formula & space group & system & theory & volume [Å³/atom] \\
\hline
PdNiP4 & P-1 & - & r2SCAN+rVV10 & 15.6 \\
Zr5TiNi6As5P & P21/m & - & r2SCAN & 14.8 \\
Sr4Sb2O & Pnma & - & r2SCAN & 32.6 \\
Sr3As2S6 & P21/c & - & optB86b-vdW & 24.8 \\
Be4ZnSe5 & P21 & - & r2SCAN+rVV10 & 18.0 \\
Sc6Nb3C8 & P-31m & - & LDA & 12.2 \\
AgCaAsO4 & Cmcm & - & HSE06 & 14.0 \\
BiGe7O15F & P1 & no spin & HSE06 & 17.0 \\